| Formula | Space group | System | Functional | Remark | Result |
|---|---|---|---|---|---|
| otherwise clean GaAs(111)A-(2×2) | - | reaction C2H5* + H* → C2H6(g) (recombinative desorption) at two bonded surface atoms (Ga-C2H5 and As-H), 1.66 nm² cell | r2SCAN+rVV10 | this method missed its lab check on barriers; a higher saddle may lie on the way | activation energy 1.42 eV; activation energy of the reverse reaction starting from the adsorbed products 2.05 eV |
| rutile SnO2 | P42/mnm | Ru on Sn's site, charge 0, spin 1, about D2h symmetry | DD-PBE0 on HSE06 geometries | - | total spin population on the O atoms 0.43 electrons; total spin population on the Ru atoms 1.56 electrons; total spin population on the Sn atoms 0.00 electrons |
| IrO2 | P42/mnm, no. 136 | V_Ir–N complex, N next to 1 O, host O displaced off the lattice sites | RPBE on rescaled r2SCAN geometries | not checked against measurements | binding energy E_b between the vacancy and the N interstitial (zero-point vibrations omitted, positive if binding is favourable) 2.58 eV; vacancy trap binding energy for the nitrogen interstitial (attraction positive, r2SCAN ZPVE included) 2.56 eV |
| non-crystalline Ga-Zn oxide of metal composition Ga:Zn = 5:1 | - | Ga atom (neighbours O at 1.87, 1.88, 1.90, 1.95 and 2.25 Å; nearest metal Ga at 2.89 Å; 2.99 Å from the defect) at an O vacancy with one H 2.9 Å away (charge 0; as H on metal; the missing O was bonded to 3 Ga; the metals nearest to the vacant site are Ga at 1.7 Å, Ga at 1.8 Å, Ga at 2.2 Å, Ga at 3.4 Å and Ga at 3.4 Å) | HSE06 on r2SCAN geometries | not checked against measurements; a learned potential made the glass; this method's Ga and In couplings were 30 to 70% too small in two measured radicals; the isotropic part lacks core polarization; this form is never the stable one in HSE06 | isotropic average Tr(A)/3 of the ⁶⁹Ga hyperfine tensor 77.4 MHz; ⁶⁹Ga principal hyperfine coupling (smallest in magnitude) 73.7 MHz; gallium-69 principal hyperfine parameter A of intermediate magnitude 74.0 MHz; principal ⁶⁹Ga HFCC (largest in magnitude) 84.5 MHz |
| single He atom inserted into amorphous TiN | - | in one cell, at the highest saddle of the easiest endless path, with nearby atoms Ti 1.86, Ti 1.91, Ti 2.22, Ti 2.27 Å away | r2SCAN | a learned potential made the glass | Bader charge Q_B of helium -0.14 e; estimated helium partial volume v_He 5.5 Å³; maximum atomic displacement in the host (occurring for Ti) 0.27 Å |
| α-cristobalite SiO2(101) surface with 4.9 single silanol groups per nm² | - | band of the Si-O stretch of O bonded to Al and Si (mixed with the Al-O stretch of O bonded to Al and Si; one mode per cell) at the reacting site after the step O-SiMe3* + AlCl3 → O-AlCl2* + SiMe3Cl (earlier: SiMe3(NMe2) binds at O-H and loses NMe2 as HNMe2), 1.6 nm² cell | PBEsol | such values missed their lab check in r2SCAN+rVV10; the product may have lower forms | harmonic wavenumber 1106 cm⁻¹ |
| low-density amorphous structure of InGaZnO4 at 5.24 grams per cubic centimetre | - | metal atom (of those within 4 Å) whose 1s level changes most at an O vacancy (charge +2) | LAK ΔSCF on r2SCAN geometries | not checked against measurements; a learned potential made the glass; without the cell's charged background, about 0.2 eV higher per unit of positive charge; some sites aren't minima in HSE06; some sites include a lasting rearrangement of the glass | avg. ΔBE(In 3d) (6 In sites, vs. mean In BE of the defect-free film) 0.60 eV; ΔE_B(In 3d) relative to the In average in the defect-free film (minimum of 6 In sites) 0.31 eV; highest indium 3d binding-energy shift among the 6 sites occupied by indium, with that element's mean in the defect-free film taken as zero 1.17 eV |
| 4H-CSi | P63mc, no. 186 | P_Si-Cl_C, 4H polytype, charge -1, spin 1/2, on the hexagonal site of C and the quasi-cubic site of Si, about C1 symmetry, nucleus: Si with 4 C at 1.88 to 1.89 Å, 2.68 Å from the atom with the most spin | DD-PBE0 on HSE06 geometries | - | site spin magnetisation (Voronoi-cell integration) 0.058 electrons |
| wurtzite GaN co-doped with Mg (16.7% of cation sites) and Hf (16.7% of cation sites) | - | (0001) film at 0% biaxial strain, one quasi-random Ga32Mg8Hf8N48 cell, lowest unconstrained path found for polarization reversal in 48 formula units | HSE06 on r2SCAN+rVV10 geometries | not checked against measurements | activation barrier for ferroelectric switching 82.3 meV per formula unit |
| gaseous Sc(NEtMe)2(OH) | - | name: bis(ethylmethylamido)(hydroxo)scandium | G0W0@ωB97X-D3(BJ)//ωB97X-D3(BJ) | not checked against measurements | ionization energy of occupied level 1, counted from the highest, degenerate levels grouped 7.8 eV; ionization energy of occupied level 2, counted from the highest, degenerate levels grouped 8.0 eV; ionization energy of occupied level 3, counted from the highest, degenerate levels grouped 10.2 eV; ionization energy of occupied level 4, counted from the highest, degenerate levels grouped 10.6 eV; ionization energy of occupied level 5, counted from the highest, degenerate levels grouped 11.1 eV; ionization energy of occupied level 6, counted from the highest, degenerate levels grouped 12.2 eV |
| diffusion of Cu along the Σ11 (113)[1-10] symmetric tilt GB in fcc Rh | - | - | PBEsol | the same calculation in r2SCAN missed its lab check | segregation energy, E_seg, with respect to the most stable bulk site in Rh (negative for attraction) -0.15 eV |
| monoclinic HfO2 | - | Cu_i-Y_Hf, charge +1, spin 1/2, about C1 symmetry, nucleus: O with 1 Cu at 1.90 Å, 2 Hf at 2.13 to 2.14 Å and 1 Y at 2.30 Å, 1.9 Å from the atom with the most spin | PBEsol on HSE06 geometries | - | isotropic part of the ¹⁷O hyperfine tensor -24.6 MHz; uniaxial hyperfine constant b of the oxygen-17 nucleus (A∥ = a + 2b) -18.6 MHz; site spin magnetisation (Voronoi-cell integration) 0.112 electrons |
| clean rutile-TiO2(110) slab | - | Cl atom (bonded to Ti of the surface) of reacted MoO2Cl2 (split into ClMoO2 (on O and Ti) and Cl (on Ti)), coverage 0.87 per nm² | HSE06 ΔSCF on r2SCAN+rVV10 geometries | not checked against measurements; other products may be lower | Cl 2p3/2 XPS chemical shift referenced to the Cl atom bonded to Mo in the free MoO2Cl2 molecule -2.57 eV |
| Cr grain-boundary diffusion in the (10-12)[1-210] symmetric tilt GB of HCP Ru | - | - | r2SCAN | this method missed its lab check; may depend on the cell's width | Cr interstitial(cy) migration barrier along [10-1-1] 2.42 eV |
| cleavage of the B–O bond in the borosilicate glass model cluster B(OH)2–OSi(OH)3 by aqueous HF in the presence of H3O⁺ | - | 3 further explicit waters, etchant at 1 mol/L, its parts already together, a second alternative to the lowest path found, associative path | r2SCAN-D4/SMD//B3LYP-D4 | this method missed its lab check | activation free energy at 25 °C (largest rise from the reactants or any earlier minimum) 43.4 kJ/mol |
| AlAs | F-43m, no. 216 | Mg_Al at the Al core of the 30° Shockley partial dislocation, Burgers vector 1/6⟨112⟩, line along ⟨110⟩, glide plane (111), core structure: glide set, with its core atoms paired along the line, one defect per 16.1 Å of line | HSE06 on r2SCAN geometries | the same calculation in r2SCAN missed its lab check in Si; includes the potential of a charged line, which depends on the cell | defect–dislocation interaction energy, attraction counted as positive, Fermi energy 0.86 eV above the valence band edge 1.04 eV; defect–dislocation interaction energy, attraction counted as positive, Fermi energy 1.83 eV above the valence band edge 0.16 eV |
| amorphous In-Zn oxide (In:Zn = 1:3) | - | Zn atom (bonded to 4 O; 3.40 Å from the defect) at an O vacancy holding one H (charge -1; as H on metal; the missing O was bonded to 1 In and 3 Zn; nearest metals Zn at 1.5 Å, Zn at 1.9 Å, In at 2.2 Å, Zn at 2.7 Å and Zn at 2.9 Å) | LAK on r2SCAN geometries | such values missed their lab check; a learned potential made the glass; it may ionize in a larger cell; metals trap two of the electrons, and in HSE06 such forms are almost never as stable as charge +1 | zinc-67 quadrupolar coupling C_Q -15.9 MHz |
| wurtzite AlN | P63mc | Zn on Al's site, charge +1, spin 1, about Cs symmetry, nucleus: N with 4 Al at 1.88 to 1.91 Å, 2.98 Å from the atom with the most spin, mean of 3 alike | PBEsol on HSE06 geometries | - | ¹⁴N isotropic hyperfine coupling constant 0.58 MHz; ¹⁴N anisotropic hyperfine constant b (A∥ = a + 2b) 1.32 MHz; ¹⁴N nuclear quadrupole coupling constant 0.31 MHz; site spin magnetisation (Voronoi-cell integration) 0.052 electrons |
| BAs | F-43m | Ga on B's site at the coherent twin boundary on (111), a rotation twin, charge 0 | PBEsol on rescaled r2SCAN geometries (VASP) | not checked against measurements | segregation energy at the site closest to the fault plane (negative = bound) -0.091 eV |
| Cu2O(111) slab with 0.8 HCl per nm² adsorbed on its originally bare surface | - | 1.24 nm² cell | r2SCAN+rVV10 | a rebuilt layer, which a real surface needn't reach; its electronic state is in doubt | q_Cl from Bader charge analysis, averaged over added Cl with 2 Cu in the first coordination shell -0.53 e; average Cl–Cu bond length of added Cl bonded to 2 Cu 2.181 Å |
| silicon–fluorine bond cleavage in Si(OH)3-F by H3PO4 under aqueous conditions | - | 3 further explicit waters, etchant at 1 mol/L, associative path | LC-ωPBE-D3(BJ)/SMD//B3LYP-D4 | this method missed its lab check | relative Gibbs energy of the intermediate adduct (25 °C, separated reactants taken as zero) 19.1 kJ/mol |
| single W atom inserted into an amorphous SiCN:H network with 39 at.% H | - | mean over cells' lowest sites | PBEsol on r2SCAN geometries | not checked against measurements; the glass is a bond-switching model | (0/+) charge transition level above the VBM 0.61 eV |
| silicon (100)-(2×1) with a single bromine on each dimer atom | - | etch step (*Si)2SiBr2 + Br2(g) → (*Si)SiBr3 + *SiBr (Br2 breaking the Si-Si back bond; once the site has reacted with 1 Br2), 1.18 nm² cell | RPBE//r2SCAN+rVV10 | not checked against measurements; includes the strain of a crowded layer; one ligand starts as a bridge to another atom | E_ads before reaction (negative = bound) 0.12 eV |
| gaseous V(tBu)Cl3 | - | name: (tert-butyl)trichlorovanadium | ωB97X-D3(BJ) | - | vanadium–carbon distance (centre to ligand) 1.975 Å; minimum center–ligand bond length r(V–Cl) 2.158 Å; longest center-to-ligand V–Cl distance 2.174 Å; minimum C-V-Cl angle 95 °; largest ∠C–V–Cl 114 °; narrowest Cl–V–Cl angle 109 ° |